{"formula": "amorphous indium zinc oxide with an atomic In:Zn ratio of 1:2", "case": "Zn atom (bonded to 4 O; 3.91 Å from the defect) at interstitial H (charge -1; as H on metal; nearest metals Zn at 1.9 Å, In at 1.9 Å, Zn at 1.9 Å, Zn at 3.2 Å and Zn at 3.2 Å)", "xc": "LAK on r2SCAN geometries", "remark": "such values missed their lab check; a learned potential made the glass; usually not the lowest form at this charge; includes a lasting rearrangement of the glass", "QCC C_Q for Zn-67 [MHz]": 24.4}
{"formula": "amorphous gallium zinc oxide with an atomic Ga:Zn ratio of 1:5", "case": "Zn atom (bonded to 4 O; 3.96 Å from the defect) at interstitial H (charge -1; as H on metal; nearest metals Zn at 1.7 Å, Zn at 1.7 Å, Zn at 2.2 Å, Zn at 2.8 Å and Zn at 3.4 Å)", "xc": "HSE06 on r2SCAN geometries", "remark": "such values missed their lab check; a learned potential made the glass; usually not the lowest form at this charge", "QCC C_Q for Zn-67 [MHz]": -19.0}